Simulation summary

| Crystal | Method | Minimum pitch between two waveguides at 450 nm [nm] |
|---|---|---|
| spinel ZnAl2S4 | MPB, on r2SCAN with the gap of HSE06 | 523 |
| orthorhombic BiNbO4 | MPB, on r2SCAN with the gap of HSE06 | 567 |